Crystal & Case & Method & Remark & Result \\
\hline
surface reaction Ru(dmbd)(CO)$_{3}$* -> Ru(CH$_{3}$C(CH)C(CH$_{2}$)CH$_{3}$)(CO)$_{3}$* + H* over the (0001) facet of Ru precovered with 7.5 NH per nm² & 1.59 nm² cell, dmbd: 2,3-dimethylbutadiene & harmonic transition-state theory on r2SCAN+rVV10//rev-vdW-DF2 & the same calculation in rev-vdW-DF2 missed its lab check on clean surfaces' barriers; a ligand is bound by another atom than usual; the layer has a lower arrangement that the search missed; may be too fast, as any rise to the separated fragments isn't counted & log10(k$_{f}$/s⁻¹) at 200 °C 3.0; log10(k$_{f}$/s⁻¹) at 300 °C 5.0; log10(k$_{f}$/s⁻¹) at 400 °C 6.3 \\
reaction MoHCp2* → MoH(Cp)* + (Cp)* on Mo(111) & - & harmonic transition-state theory on RPBE//rev-vdW-DF2 & an adsorbate's ring lies on the surface, and has nearly left its metal & log10(k$_{f}$/s⁻¹) at 200 °C 9.2; log10(k$_{f}$/s⁻¹) at 300 °C 9.9; log10(k$_{f}$/s⁻¹) at 400 °C 10.3 \\
H abstraction from the hfac ligand, Rh(hfac)(CO)$_{2}$* → Rh(CF$_{3}$C(O)CC(CF$_{3}$)O)(CO)$_{2}$* + H*, on B-covered Rh(111) (23.5 nm⁻²) & 1.57 nm² cell, hfac: hexafluoroacetylacetonate & harmonic transition-state theory on optB88-vdW//rev-vdW-DF2 & the same calculation in rev-vdW-DF2 missed its lab check on clean surfaces' barriers; the surface itself rearranges; the layer has a lower arrangement that the search missed; the barrier may be too high, as the path starts above the reactants' lowest state; the layer rearranges into a higher form than its reference, and a lower one may exist; the search may have missed a lower arrangement of the layer; only an estimate, as no saddle converged; may be too fast, as any rise to the separated fragments isn't counted & log10(k$_{f}$/s⁻¹) at 200 °C -5.3; log10(k$_{f}$/s⁻¹) at 300 °C -1.9; log10(k$_{f}$/s⁻¹) at 400 °C 0.6 \\
the reaction CH3CCH* → CH2CCH* + H* on Mo/Si-terminated tetragonal MoSi2(110) & - & harmonic transition-state theory on optB88-vdW//rev-vdW-DF2 & the same calculation in rev-vdW-DF2 missed its lab check on barriers & log10(k$_{f}$/s⁻¹) at 200 °C 3.7; log10(k$_{f}$/s⁻¹) at 300 °C 5.3; log10(k$_{f}$/s⁻¹) at 400 °C 6.4; log10(k$_{rev}$/s⁻¹) at 300 °C, per site at unit coverages 9.0; log10 of the reactive sticking coefficient at 300 °C 0.0 \\
formation of Ni(PF$_{3}$)$_{3}$* and PF$_{3}$* from Ni(PF$_{3}$)$_{4}$* on the Al/Ni-terminated (110) facet of NiAl already carrying 21.9 Ni adatoms per nm² & slab area 1.64 × 10⁻¹⁴ cm² per cell & harmonic transition-state theory on rev-vdW-DF2 & this method missed its lab check on clean surfaces' barriers; the program warned about an electronic state; only an estimate, as no saddle converged; may be too fast, as any rise to the separated fragments isn't counted; further bonds break past the saddle & log10(k$_{f}$/s⁻¹) at 200 °C 7.3; log10(k$_{f}$/s⁻¹) at 300 °C 7.9; log10(k$_{f}$/s⁻¹) at 400 °C 8.4; log10 of the reactive sticking coefficient at 300 °C -4.9 \\
dissociation of adsorbed COH into CO* and H* on Al-terminated ZrAl$_{3}$(110) (D0₂₃ structure) & - & harmonic transition-state theory on optB88-vdW//rev-vdW-DF2 & the same calculation in rev-vdW-DF2 missed its lab check on barriers & log10(k$_{f}$/s⁻¹) at 200 °C 9.3; log10(k$_{f}$/s⁻¹) at 300 °C 10.0; log10(k$_{f}$/s⁻¹) at 400 °C 10.5; log10(k$_{rev}$/s⁻¹) at 300 °C, per site at unit coverages -0.3 \\
Al(N(CH$_{3}$)$_{2}$)3* + NiCl$_{2}$* → Al(N(CH$_{3}$)$_{2}$)3Cl* + NiCl* on the Al-terminated Ni$_{2}$Al$_{3}$(10-11) surface & - & harmonic transition-state theory on RPBE//rev-vdW-DF2 & - & log10(k$_{f}$/s⁻¹) at 200 °C, per site at unit coverages -3.9; log10(k$_{f}$/s⁻¹) at 300 °C, per site at unit coverages -1.2; log10(k$_{f}$/s⁻¹) at 400 °C, per site at unit coverages 0.7; log10(k$_{rev}$/s⁻¹) at 300 °C, per site at unit coverages 6.7 \\
the reaction cyclo[CH(O)CHCH2CH2CHCH]* → cyclo[CH(O)CHCHCH2CHCH]* + H* on Ir(100) & - & harmonic transition-state theory on optB88-vdW//rev-vdW-DF2 & the same calculation in rev-vdW-DF2 missed its lab check on barriers & log10(k$_{f}$/s⁻¹) at 200 °C 8.8; log10(k$_{f}$/s⁻¹) at 300 °C 9.5; log10(k$_{f}$/s⁻¹) at 400 °C 10.0; log10(k$_{rev}$/s⁻¹) at 300 °C, per site at unit coverages 4.4 \\
breakdown of CH$_{3}$NCH$_{2}$ already adsorbed on Co/Si-terminated CoSi$_{2}$(110) into CH$_{3}$N* and CH$_{2}$* & - & harmonic transition-state theory on RPBE//rev-vdW-DF2 & - & log10(k$_{f}$/s⁻¹) at 200 °C 2.4; log10(k$_{f}$/s⁻¹) at 300 °C 4.3; log10(k$_{f}$/s⁻¹) at 400 °C 5.6; log10(k$_{rev}$/s⁻¹) at 300 °C, per site at unit coverages -2.5; log10 of the reactive sticking coefficient at 300 °C -4.0 \\
the reaction P(CH3)2* → PCH3* + CH3* on Al/Cu-terminated θ-CuAl2(101) & - & harmonic transition-state theory on optB88-vdW//rev-vdW-DF2 & the same calculation in rev-vdW-DF2 missed its lab check on barriers; the surface itself rearranges & log10(k$_{f}$/s⁻¹) at 200 °C -3.5; log10(k$_{f}$/s⁻¹) at 300 °C -0.7; log10(k$_{f}$/s⁻¹) at 400 °C 1.3; log10(k$_{rev}$/s⁻¹) at 300 °C, per site at unit coverages -1.6 \\
surface reaction SiCH3* → CH3* + Si* over η2-CuAl(001) (Al/Cu termination, b < c < a setting) & - & harmonic transition-state theory on optB88-vdW//rev-vdW-DF2 & the same calculation in rev-vdW-DF2 missed its lab check on barriers & log10(k$_{f}$/s⁻¹) at 200 °C 3.5; log10(k$_{f}$/s⁻¹) at 300 °C 5.1; log10(k$_{f}$/s⁻¹) at 400 °C 6.2; log10(k$_{rev}$/s⁻¹) at 300 °C, per site at unit coverages 3.0 \\
reaction NiCp(NO)* → Ni(NO)* + (Cp)* on Ni/Si-terminated NiSi(111) precovered with 5.2 CH3 per nm² & slab area 1.16 × 10⁻¹⁴ cm² per cell & harmonic transition-state theory on optB88-vdW//rev-vdW-DF2 & the same calculation in rev-vdW-DF2 missed its lab check on clean surfaces' barriers; the layer rearranges into a higher form than its reference, and a lower one may exist; an adsorbed state may be short-lived; a lower path may have been missed; may be too fast, as any rise to the separated fragments isn't counted & log10(k$_{f}$/s⁻¹) at 200 °C -4.1; log10(k$_{f}$/s⁻¹) at 300 °C -0.9; log10(k$_{f}$/s⁻¹) at 400 °C 1.4 \\
splitting of adsorbed H$_{2}$O into adsorbed OH and one hydrogen adatom on Si-terminated NiSi$_{2}$(111) with silicon predeposited at an areal density of 15.6 atoms/nm² & slab area 1.15 × 10⁻¹⁴ cm² per cell & harmonic transition-state theory on r2SCAN+rVV10//rev-vdW-DF2 & the same calculation in rev-vdW-DF2 missed its lab check on clean surfaces' barriers; the surface itself rearranges & log10(k$_{f}$/s⁻¹) at 200 °C 7.9; log10(k$_{f}$/s⁻¹) at 300 °C 8.4; log10(k$_{f}$/s⁻¹) at 400 °C 8.7; log10 of the reactive sticking coefficient at 300 °C -4.2 \\
formation of Al(N(CH$_{3}$)$_{2}$)* and H* from AlH(N(CH$_{3}$)$_{2}$)* on the RuAl(110) surface terminated by Al and Ru atoms & - & harmonic transition-state theory on optB88-vdW//rev-vdW-DF2 & the same calculation in rev-vdW-DF2 missed its lab check on barriers & log10(k$_{f}$/s⁻¹) at 200 °C 11.7; log10(k$_{f}$/s⁻¹) at 300 °C 12.0; log10(k$_{f}$/s⁻¹) at 400 °C 12.2 \\
Ti(CH$_{3}$)Cl$_{3}$(ads) → Ti(CH$_{2}$)Cl$_{3}$(ads) + H(ads) on Al-terminated Al$_{3}$Ti(110) at an H precoverage of 17.1 nm⁻² & slab area 1.4 × 10⁻¹⁴ cm² per cell & harmonic transition-state theory on optB88-vdW//rev-vdW-DF2 & the same calculation in rev-vdW-DF2 missed its lab check on clean surfaces' barriers; the search may have missed a lower arrangement of the layer; a lower path may have been missed; may be too fast, as any rise to the separated fragments isn't counted & log10(k$_{f}$/s⁻¹) at 200 °C 0.5; log10(k$_{f}$/s⁻¹) at 300 °C 2.6; log10(k$_{f}$/s⁻¹) at 400 °C 4.0 \\